Mg3WP3 (No. 63) by HSE06 hybrid DFT -> density of states within about 0.4 eV of the Fermi energy 0.196 states/eV per atom
Ga4Al2N4SbP (Cm) by DFT (PBEsol) -> density of states within about 0.4 eV of the Fermi energy 0.138 states/eV per atom, G_Hill 57.18 GPa, E_VRH 147.7 GPa, Γ-point frequency of the computational cell's topmost phonon branch 656.4 cm⁻¹, polycrystalline Poisson's ratio ν (Hill average) 0.291, Vickers hardness predicted by an empirical model 8.635 GPa